Crystal; Case; Method; Remark; ΔE_elec of the product complex vs. separated reactants [kJ mol⁻¹]
Ge–O bond cleavage in Ge(OH)₃-OGe(OH)₃ (a cluster model of GeO₂) by H₂PO₄⁻ in aqueous solution; plus 3 explicit H2O, etchant conc. 1 M, proceeding associatively; ωB97M-V/SMD//B3LYP-D4; this method missed its lab check; -80.2
splitting of the silicon model compound Si(OH)₃-SiH₂OH at the Si-Si bond by the F⁻ anion in water; plus 3 explicit H2O, etchant conc. 1 M, proceeding associatively; ωB97M-V/SMD//B3LYP-D4; this method missed its lab check; -185.9
the aqueous cleavage of the Si-N bond of Si(NH2)3-N(CH3)2 (a cluster model of SiCN) by acid hydrolysis with H3O⁺; 3 further explicit waters, etchant at 1 mol/L, associative path; ωB97M-V/SMD//B3LYP-D4; this method missed its lab check; -230.2
the aqueous cleavage of the Si-N bond of Si(NH2)3-N(SiH3)2 (a cluster model of silicon nitride) by NH3; 3 further explicit waters, etchant at 1 mol/L, associative path; ωB97M-V/SMD//B3LYP-D4; this method missed its lab check; -49.0
aqueous cleavage of the Si-O bond of SiF2-O in the ring SiF2O(SiH2O)2 (a cluster model of strained SiO2) by F⁻; plus 3 explicit H2O, etchant conc. 1 M, proceeding associatively; ωB97M-V/SMD//B3LYP-D4; this method missed its lab check; -102.8
Si-O scission by HF with HCl (aqueous, SiO₂ modeled as the cluster Si(OH)₂F-OSiH₃); associative reaction path, 1 M etchant as a preformed complex, 3 added explicit waters; ωB97M-V/SMD//B3LYP-D4; this method missed its lab check; -64.3
reaction Ge(GeH₃)(OH)₂-GeH₃ + H2O (Ge-Ge cleavage, aqueous, Ge cluster model); extra explicit H2O: 3, medium: pure water, mechanism: associative; ωB97M-V/SMD//B3LYP-D4; this method missed its lab check; -35.4
aqueous cleavage of the In-O bond of In(OH)2(H2O)-OZn(OH)(H2O)2 (a cluster model of an oxide of In, Ga, Zn or Sn, such as IGZO or ITO) by oxalic acid; 3 additional explicit water molecules, 1 M etchant, pathway in which the metal first binds the incoming group; ωB97M-V/SMD//B3LYP-D4; "this method missed its lab check; includes the metal's uptake of water; the metal may hold too few waters; forms with a further bridge, which can be much lower, were left out"; -149.2
the aqueous cleavage of the Si-N bond of Si(NH2)3-NHSi(CH3)3 (a cluster model of SiCN) by OH⁻; 3 further explicit waters, etchant at 1 mol/L, associative path; ωB97M-V/SMD//B3LYP-D4; this method missed its lab check; -87.7
the aqueous cleavage of the Si-O bond of Si(OH)3-OTi(OH)3 (a cluster model of a silicate of Ti) by H3PO4; 3 further explicit waters, etchant at 1 mol/L, associative path; ωB97M-V/SMD//B3LYP-D4; "this method missed its lab check; includes the metal's uptake of water; the metal may hold too few waters; forms with a further bridge, which can be much lower, were left out"; -50.1
aqueous cleavage of the Si-N bond of Si(OPO(OH)2)(OH)2-NHSiH3 (a cluster model of nitride in phosphoric acid) by acid hydrolysis with H3O⁺; plus 3 explicit H2O, etchant conc. 1 M, proceeding associatively; ωB97M-V/SMD//B3LYP-D4; this method missed its lab check; -122.0
aqueous cleavage of the P-O bond of PO(OH)2-OSi(OH)3 (a cluster model of phosphosilicate glass) by HF with H3O⁺; associative reaction path, 1 M etchant as a preformed complex, 3 added explicit waters; ωB97M-V/SMD//B3LYP-D4; this method missed its lab check; -74.9